Simulation summary

formula & case & functional & remark & result \\
\hline
slab model of the monoclinic ZrO2 (-111) surface (P21/c, free-standing, 3 cation layers) & with 4 H2O taken up on each face per 44 Å² cell & r²SCAN+rVV10 & not checked against measurements; some molecules are loosely bound and turn easily; sensitive to the arrangement of H & average bond length of 3-fold coordinated O at the surface with the lower vacuum level 2.14 angstrom; mean net Bader charge of O with 3 nearest-neighbor cations at the face with the lower E_vac -1.32 e; average bond length of 4-fold coordinated O at the surface with the lower vacuum level 2.20 angstrom; mean net Bader charge of O with 4 nearest-neighbor cations at the face with the lower E_vac -1.36 e; average bond length of 1-fold cation-coordinated OH at the termination with the lower vacuum level 2.17 angstrom; average OH Bader charge on the termination with the lower vacuum level (species bound to 1 cation) -0.70 e \\
a free-standing (110) film of 4 cation layers cut from rutile (P42/mnm) TiO2 & 2×1 cell, with 2 HCl taken up on each face per 38 Å² cell & r²SCAN+rVV10 & not checked against measurements & mean cation–O bond length for 3-coordinate O at the surface 1.96 angstrom; mean Bader charge q_B of μ_3-O at the surface -1.18 e; average M–H2O bond length for surface H2O coordinated to 1 cation 2.08 angstrom; mean Bader charge q_B of surface H2O ligands bound to 1 metal centre 0.03 e \\
free-standing cubic (P-43m) HfO2(111) slab with 8 cation layers & bare, held to its symmetry & r²SCAN+rVV10 & not checked against measurements; keeps its phase only while its symmetry is held & average M–O_3c bond length at the higher-vacuum-level surface 2.21 angstrom; mean Bader charge on O atoms coordinated to 3 cations on the higher-vacuum-level face -1.35 e; average M–O_4c bond length at the higher-vacuum-level surface 2.19 angstrom; mean Bader charge on O atoms coordinated to 4 cations on the higher-vacuum-level face -1.34 e \\
free-standing (110) film of 3 cation layers cut from zinc blende (F-43m) ZnO & indexed on a 4.5 × 4.5 × 4.5 Å cell, bare & r²SCAN+rVV10 & not checked against measurements & mean cation–O bond length for 3-coordinate O at the surface 1.90 angstrom; mean Bader charge q_B of μ_3-O at the surface -1.21 e \\
a free-standing (101) film of 10 cation layers cut from tetragonal (P42/nmc) Hf0.5Zr0.5O2 & indexed on a 3.6 × 3.6 × 5.2 Å cell, Hf and Zr in alternate planes, bare & r²SCAN+rVV10 & not checked against measurements & mean cation–O bond length for 3-coordinate O at the surface 2.23 angstrom; mean Bader charge q_B of μ_3-O at the surface -1.34 e; mean cation–O bond length for 4-coordinate O at the surface 2.20 angstrom; mean Bader charge q_B of μ_4-O at the surface -1.33 e \\